Simulation summary

At the r²SCAN+rVV10 level, Na2AsBr5 (C2, No. 5) shows a CBM effective mass of 0.55 m₀.
According to r²SCAN+U, RbMnCr2O8 (P-1, No. 2) has a CBM effective mass of 11.00 m₀.
At the DFT (r2SCAN) level, La3Ga4AmO12 (Pm, No. 6) shows a CBM effective mass of 10.00 m₀.
According to DFT (r2SCAN), Ca2InSbO6 (P21/c, No. 14) has a CBM effective mass of 0.43 m₀.